4Hb-TaS2 (P63/mmc): calculated and measured properties

Lattice constant a. Calculations give 3.384 Å with rVV10, 3.316 Å with PBE+D3(BJ), 3.342 Å with r2SCAN+D3(BJ) and 3.344 Å with r2SCAN+rVV10. In the lab it is 3.332 Å (4Hb).

Lattice constant c. Calculations give 23.16 Å with PBE+D3(BJ), 23.92 Å with r2SCAN+rVV10, 23.89 Å with rVV10 and 23.77 Å with r2SCAN+D3(BJ). Experiment gives 23.62 Å (4Hb).